Computed values

band alignment (HSE06, as a correction to r2SCAN+rVV10) predicts that the (10-14) facet of calcite-type InBO3 (against: InP) has a ΔE_c relative to InP (HSE06, most stable surface) of 0.49 eV, a HSE06 valence band offset (hole barrier) from InP at the most stable surface of 2.88 eV and a HSE06 min(CBO, VBO) vs. InP of 0.49 eV.